DFT results

Crystal & Space group & Theory & Density [g/cm³] & Energy above competing phases [meV/atom] & Cohesive energy [eV/atom] \\
\hline
LuO(OH) & P2$_{1}$/m & r²SCAN+rVV10 & 8.46 & -27 & 6.05 \\